Within HSE, Nb2CuCS2 in P3m1, trigonal is found to have an elastic constant C33 of 295.6 GPa, an elastic constant C44 of 61.33 GPa, a Poisson's ratio (Hill average) of 0.289, a longitudinal speed of sound in a polycrystal of 6.577 km/s, a transverse speed of sound in a polycrystal of 3.585 km/s and an elastic Debye temperature of 487.3 K.